Calculations on Y-substituted wurtzite AlN (50% cation-site substitution) (zero stress, one Al24Y24N48 SQS supercell, coherent switching path through the planar layered-hexagonal structure) with r2SCAN+rVV10 yield a spontaneous polarization (half the charge switched along c) of 83.5 μC/cm², a mean travel of the anions relative to the cations of 0.936 Å and an effective charge of an anion over its travel of -3.06 e. Calculations on wurtzite GaN with Sc on 8.33% of the cation sites ((0001) film at -2% biaxial strain, one quasi-random Ga44Sc4N48 cell, uniform polarization reversal through the layered hexagonal structure) with LDA yield a spontaneous polarization (half the charge switched along c) of 141.7 μC/cm².